{"compound": "Rb2Sr2Cl3I3", "space_group": "Pmmm", "method": "PET-OMat-S (machine-learned potential)", "lowest optical phonon at the zone centre (negative if imaginary) [cm⁻¹]": -39.01}
{"compound": "Ba2ZrTiO6", "space_group": "Fm-3m", "system": "+1% strain applied along the [110] axis", "method": "rigid-ion Morse (force field)", "lowest optical phonon at the zone centre (negative if imaginary) [cm⁻¹]": 117.9}
{"compound": "Pb2TiSnO6", "space_group": "P4mm", "method": "MACE-MPA-0 (machine-learned potential)", "lowest optical phonon at the zone centre (negative if imaginary) [cm⁻¹]": 26.02}
{"compound": "Al3Au", "space_group": "Pm-3m", "method": "DFT-LDA", "lowest optical phonon at the zone centre (negative if imaginary) [cm⁻¹]": 80.59}
{"compound": "NiAs-type TiS", "system": "under biaxial strain of +2.25% in the (0001) plane, other dimensions fixed", "method": "PET-OMAD-S (machine-learned potential)", "lowest optical phonon at the zone centre (negative if imaginary) [cm⁻¹]": 222.8}
{"compound": "InGaSe2", "system": "sheet, +4% equibiaxial in-plane strain", "method": "MACE-MPA-0 (machine-learned potential)", "lowest optical phonon at the zone centre (negative if imaginary) [cm⁻¹]": 47.65}
{"compound": "InTe", "system": "sheet", "method": "r2SCAN meta-GGA", "lowest optical phonon at the zone centre (negative if imaginary) [cm⁻¹]": 31.51}
{"compound": "wurtzite InN", "space_group": "P63mc", "system": "+0.75% uniaxial strain along [1-100]", "method": "DFT (PBEsol)", "lowest optical phonon at the zone centre (negative if imaginary) [cm⁻¹]": 83.87}